compound, system, method, remark, result
a free-standing (010) film of 10 cation layers cut from β (C2/m) Ga2O3, "indexed on a 12.2 × 3.0 × 5.8 Å cell, with 2 × (3 O replaced by 2 N) on each face per 69 Å² cell", r²SCAN+rVV10, not checked against measurements; it may have no barrier to the lower form; only metastable, mean N–cation distance for 4-fold cation-coordinated N inside the film 1.93 Å; average net Bader charge of nitrogen atoms bonded to 4 cations within the film -1.63 e
"unsupported w-AlN(0001) film (P6_3mc, 6 cation layers)", "2×2 periodicity, ion pairs adsorbed at 1 per 33 Å², OH⁻ on the positive side and H⁺ on the negative side", r²SCAN+rVV10, not checked against measurements; it may have no barrier to the lower form; only metastable, mean d(M–N_4c) at the P⁺ surface 1.91 Å; average Bader charge on N atoms bonded to 4 cations at the positively polarized surface -2.42 e; mean distance from NH to its 3 neighboring cations at the surface with positive polarization charge 2.01 Å; average QTAIM charge of NH with 3 cation neighbors at the surface with positive polarization charge -1.62 e